Calculated properties

Calculations on an O atom (bonded to 2 In and 1 Zn; 2.86 Å from the defect) at an O vacancy (charge +2; the missing O was bonded to 1 In, 1 Ga and 1 Zn; nearest metals Zn at 2.0 Å, Ga at 2.3 Å, In at 2.5 Å, Ga at 3.1 Å and Ga at 3.3 Å) in amorphous InGaZnO$_4$ with r2SCAN (remark: such values missed their lab check; a learned potential made the glass) yield a ¹⁷O C_Q of 4.74 MHz and an asymmetry parameter η of the electric field gradient tensor of 0.26.